Computed values

crystal	space group	case	functional	bulk modulus [GPa]	experimental value
Co2CuAg	P3m1	-	EAM (force field)	137	-
RhNiCu	I4mm	-	SevenNet-0 (machine-learned potential)	222	-
rock-salt ScBi	Fm-3m	-	PBEsol	66	-
cubic perovskite SrWO3	-	-	r²SCAN	212	-
TiCuAl2	R3m	-	EAM (force field)	83	-
InGaAlP3	Cm	-	MACE-MPA-0 (machine-learned potential)	83	-
B1 hafnium nitride	-	-	CHGNet 0.3.0 (machine-learned potential)	248	bulk modulus = 306 GPa (rock salt)
In2NAs	P-4m2	on the lattice of In2NP	PBEsol	106	-